Calculated properties

Calculations on Cu self-diffusion along the Σ3 (112)[1-10] symmetric tilt grain boundary in fcc Cu with r2SCAN (remark: this method missed its lab check) yield a sum of migration energy along [1-10] and any defect formation energy of 1.16 eV, a sum of migration energy along [11-1] and any defect formation energy of 1.46 eV and an activation energy in the easiest direction minus the bulk value of -0.80 eV.
Calculations on Cl-atom loss on electron ionization of gaseous SeCl(NCO) (products: Se(NCO)⁺ + Cl + 2 e⁻) with r2SCAN-D4//ωB97X-D3(BJ) (remark: not checked against measurements) yield a reaction threshold energy from thermochemistry at 0 K of 11.46 eV.
Calculations on the gas-phase dissociative ionization e⁻ + GeHEt2 → GeEt2 + H⁺ + 2 e⁻ with PBE0-D3(BJ)//ωB97X-D3(BJ) (remark: not checked against measurements) yield a reaction threshold energy from thermochemistry at 0 K of 15.97 eV.
With r2SCAN on HSE06 geometries, we obtain for an Al_{La} center in hexagonal lanthanum oxide (charge +1, spin 1/2, about Cs symmetry, nucleus: La with 7 O at 2.32 to 2.67 Å, 2.67 Å from the atom with the most spin) (remark: the isotropic part lacks core polarization) a ¹³⁹La Fermi contact hyperfine coupling of 6.13 MHz and an anisotropic ¹³⁹La hyperfine coupling constant b (A∥ = a + 2b) of 29.0 MHz.
Calculations on the surface step SiBr(ads) → Br(ads) + Si(ads) on NbSi2(10-12) with Si termination with optB88-vdW//rev-vdW-DF2 (remark: not checked against measurements) yield a reaction energy at infinite separation of the adsorbed species of -0.22 eV.
Calculations on O-deficient orthorhombic Pca2_1 ZrO2 with uncompensated vacancies on 3.12% of the O sites (single-domain (001)-oriented film, -2% biaxial strain, Zr32O62 supercell, axis 1 along the long axis, axis 3 along the polarization referenced to fluorite) with LDA (remark: not checked against measurements) yield a piezoelectric tensor element e33 of -1.64 C/m², a piezoelectric tensor element e31 of -0.66 C/m², a piezoelectric tensor element e32 of -1.80 C/m², a piezoelectric tensor element e15 of -0.03 C/m² and a piezoelectric tensor element e24 of 0.91 C/m².
Calculations on O on N's site in β-Si3N4 (space group P63/m) (charge +1, on the N site with 3 Si at 1.73 Å, atom: N with 3 Si at 1.71 to 1.75 Å, 2.8 Å from the defect) with r2SCAN ΔSCF (remark: such values missed their lab check) yield a N 1s core-level shift relative to the same site in the perfect crystal of 0.76 eV, a N 1s binding energy minus its site-averaged value in the defect-free lattice of 0.86 eV, an initial-state N 1s binding-energy shift with respect to the corresponding site in the pristine crystal of 0.76 eV and a final-state term of the N 1s CLS (referenced to the equivalent site in the defect-free bulk) of 0.00 eV.
Calculations on the reaction Ru(acac)2(CO)2 → Ru(acac)2(CO)* + CO (Ru(acac)2(CO)2 = bis(acetylacetonato)dicarbonylruthenium) at a full inhibitor layer of (dimethylamino)trimethylsilane (bound by SiMe3(NMe2) + H* → SiC3H9* + C2H7N; 2.8 per nm²), less one molecule per cell, on non-crystalline SiO2 with 4.1 surface OH groups per square nanometer (supercell area of 1.45 nm²) with ωB97M-V//r2SCAN+rVV10 (remark: not checked against measurements; one patch of a glass that a learned potential made; the slab has a lower form) yield a ΔE_rxn (separated reactants → adsorbed products) of 0.23 eV and an overall reaction energy, separated reactants to separated products of 0.40 eV.